When the reaction 5/2 W(s) + CH3CH2I(g) → 1/2 WI2(s) + 2 WC(s) + 5/2 H2(g) is calculated with RPBE//rev-vdW-DF2 (remark: not checked against measurements), the electronic energy of reaction is 0.36 eV, the free energy of reaction, ΔGr, at 200 °C and a partial pressure of 1 bar for each gas is -0.67 eV, the free energy of reaction, ΔGr, at 300 °C and a partial pressure of 1 bar for each gas is -0.79 eV and the free energy of reaction, ΔGr, at 400 °C and a partial pressure of 1 bar for each gas is -0.90 eV. We ran r2SCAN+rVV10 on the band of the bend of CH bonded to two C and O (2 modes per cell) at the reacting site after the step AlMe2(OiPr) → AlMe(OiPr)* + Me* on clean Ru(0001) (1.0 nm² cell) (remark: such values missed their lab check in r2SCAN+rVV10; the product may have lower forms) and found that its intensity-weighted band centre (harmonic) is 1344 1/cm.